DFT results

## PbCu4Au3O12(110) slab [Im-3]
r2SCAN meta-GGA results
surface energy: 1.05 J/m²

## CdInPS(01-15) slab [R3m]
r2SCAN+rVV10 results
remark: may be polar
surface energy: 0.95 J/m²

## Na2Ba4C12H7 [P-3m1], (0001) surface
r2SCAN+rVV10 results
surface energy: 0.31 J/m²

## SrLuMgGa2Se6F(0001) slab [P312]
r2SCAN+rVV10 results
surface energy: 0.52 J/m²

## CuBe2GaTe4(111) slab [I-42m]
r2SCAN+rVV10 results
remark: may be polar
surface energy: 0.67 J/m²

## IrPt3Si2(11-23) slab [P-62m]
r2SCAN meta-GGA results
surface energy: 1.62 J/m²

## Li6TlSn8Br24(130) slab [C2]
r2SCAN meta-GGA results
surface energy: 0.10 J/m²

## LaThNiN(130) slab [Cmcm], NSP calculation
DFT-LDA results
remark: perhaps lowered by a distortion
surface energy: 1.36 J/m²

## Ti6Ru6OsAl(10-10) slab [R-3]
r2SCAN meta-GGA results
surface energy: 2.96 J/m²

## Ag2Se(10-1) slab [P2_1/c]
r2SCAN meta-GGA results
remark: perhaps lowered by a distortion
surface energy: 0.36 J/m²

## Co2OsGe4Te2(311) slab [P2_1/c], NSP calculation
r2SCAN meta-GGA results
surface energy: 1.02 J/m²

## NaTaS2(0001) slab [P6_3/mmc]
r2SCAN meta-GGA results
surface energy: 0.72 J/m²